Calculated properties

We ran TASK on interstitial H near the interface of ZrO2/SiO2 on Si(001) (2.7 Å into the amorphous SiO2 from interface 3, the second interface of SiO2 with ZrO2, bonded to 1 O at charge +1, bonded to 1 Si at charge -1) (remark: one site in one model; shallow levels aren't counted) and found that its q(E_F = E_VBM), Si is 1 e and its defect charge state with the Fermi level at the Si conduction band edge is -1 e.

When Pt_Si–H complex near the SiO2/Si(001) interface (model 3) (Si side of interface 1, d = 3.4 Å) is calculated with r2SCAN meta-GGA (remark: one site in one model; shallow levels aren't counted; the passivant doesn't stay bonded at the defect), the q(E_F = E_VBM), Si is 1 e and the defect charge state with the Fermi level at the Si conduction band edge is -1 e.

When an O vacancy near the interface in HfO2/SiO2/Si(001) (3.6 Å into the amorphous HfO2 from interface 3, the second SiO2/HfO2 interface, bonded to 3 hafnium atoms) is calculated with HISS (remark: one site in one model; shallow levels aren't counted; a lower structure may be missing), the q(E_F = E_VBM), Si is 2 e and the defect charge state with the Fermi level at the Si conduction band edge is 0.00 e.

We ran TASK on the near-interfacial P_Si defect with H incorporated in HfO2-on-Si(001) (depth 8.5 Å in the Si, upper (001) face against HfO2, interface 1) (remark: one site in one model; shallow levels aren't counted; the passivant doesn't stay bonded at the defect) and found that its q(E_F = E_VBM), Si is 2 e and its defect charge state with the Fermi level at the Si conduction band edge is 0.00 e.

We ran HSE06 hybrid DFT on interstitial H near the interface of Hf0.5Zr0.5O2/SiO2 on Si(001) (0.6 Å into the amorphous SiO2 from interface 2, the first interface of SiO2 with Hf0.5Zr0.5O2, bonded to 1 O at charge +1, bonded to 1 Hf at charge -1) (remark: one site in one model; shallow levels aren't counted; its depth differs with its charge) and found that its q(E_F = E_VBM), Si is 1 e and its defect charge state with the Fermi level at the Si conduction band edge is -1 e.

When N-vacancy defect near the interface between Si3N4 and Si(001) (depth in a-Si3N4 = 3.7 Å, relative to interface 1) is calculated with HISS (remark: one site in one model; shallow levels aren't counted), the q(E_F = E_VBM), Si is 1 e and the defect charge state with the Fermi level at the Si conduction band edge is -1 e.

We ran HSE06 hybrid DFT on a missing nitrogen atom with 2 added hydrogen atoms near the Si(001)/Si2N2O interface (Si side of interface 1, d = 0.2 Å) (remark: one site in one model; shallow levels aren't counted; the passivant doesn't stay bonded at the defect) and found that its q(E_F = E_VBM), Si is 1 e and its defect charge state with the Fermi level at the Si conduction band edge is -1 e.